Calculated properties

Compound  System  Method  Remark  NQCC C_Q for ¹⁷O [MHz]
amorphous In-Ga-O with In:Ga = 1:5  O atom (bonded to 3 Ga at 1.84 to 2.03 Å), melt-quench model no. 1, without defects  r2SCAN with semicore states  such values missed their lab check; a learned potential made the glass  3.50